Crystal  Symmetry  Method  Reflectance at 450 nm [%]  Reflectance at 550 nm [%]  Reflectance at 633 nm [%]  Reflectance at 650 nm [%]
PrAuBi$_{2}$  No. 129  r²SCAN+rVV10  61  63  63  63
BaRhSn$_{2}$Ge  No. 107  r2SCAN  51  48  51  52
Y$_{3}$Bi$_{2}$Se  No. 71  r²SCAN+rVV10  37  38  35  34
LaAu$_{2}$In$_{3}$  No. 12  r2SCAN  61  65  67  67
YNiP  No. 194  r2SCAN  33  37  48  50
Y$_{4}$Pt$_{3}$Ag  No. 6  r2SCAN  45  43  47  49
YScGe2  Pmc21  r2SCAN  44  45  41  41
Ca$_{3}$Y$_{4}$S$_{8}$  No. 12  r2SCAN  12  8  4  3
BaGaSn$_{3}$  No. 107  r2SCAN  66  61  60  60
Y$_{4}$NiPt$_{3}$  No. 25  r2SCAN  52  46  49  51
Hf$_{2}$IrZn  No. 123  r2SCAN  48  54  53  53
RuPt  P4/nmm  r2SCAN  74  78  81  81